Calculated properties

Crystal; Case; Functional; Remark; Nuclear quadrupole coupling constant C_Q of ¹⁷O [MHz]
amorphous InGaZnO4 (cooled at 3 K/ps); "O atom (bonded to 1 Ga and 3 Zn; 3.24 Å from the defect) at an O vacancy (charge +2; the missing O was bonded to 2 Ga and 1 Zn; nearest metals Ga at 1.9 Å, Zn at 1.9 Å, Ga at 2.0 Å, Zn at 3.2 Å and Zn at 3.3 Å)"; LAK on r2SCAN geometries; "such values missed their lab check; a learned potential made the glass"; -3.47